At the DFT-LDA level, Ni2GaP [P21/c] shows a density of states within about 0.4 eV of the Fermi level of 0.338 states/eV per atom.
According to r²SCAN, Sc substituting for Zr (site 1 of 2) in Zr4TiC5 [C2/m] (1 in 12) has a lattice constant a of 5.689 Å, a lattice constant b of 3.282 Å, a lattice constant c of 13.49 Å, a mean distance from the doped site to its 6 nearest neighbours of 2.351 Å and a change in volume per atom of -0.222 %.
At the GGA-PBEsol level, a neutral missing Zn atom (V_Zn) in tetragonal HgZn₂SeTe₂ [#119] (30 atoms per supercell, pure elements as reference) shows a formation energy of 2.04 eV.
At the TM level, the (0 1 0) facet of orthorhombic Hf₂TiMoN₂ [#38] (d_slab = 3.7 Å) (remark: doubtful: it includes the strain energy of another functional's geometry) shows a surface energy of 2.97 J/m2.
According to DFT-LDA, Mg substituting for Tl in TlCuPSe3 [P21/c] (1 in 8) has a calculated widest gap near the Fermi level of 0.973 eV and a calculated gap between filled and empty levels of 0.000 eV.
According to HSE, a neutral missing N atom (V_N) (next to 2 Hf, 1 Ti and 3 Zr) in monoclinic HfZr₄TiN₆ [#6] (24 atoms per supercell) has a density of states within about 0.4 eV of the Fermi level of 0.300 states/eV per atom.
According to r²SCAN+SOC, the (100) surface of SrIr2SnSb [P4/nmm] (8.8 Å film) (remark: doubtful: it includes the strain energy of another functional's geometry) has a surface energy of 0.93 J/m2.
At the MACE-MPA-0 (machine-learned potential) level, monoclinic PtNiCu₆ [#12] shows a lowest optical phonon at the zone centre (negative if imaginary) of 87.22 cm⁻¹.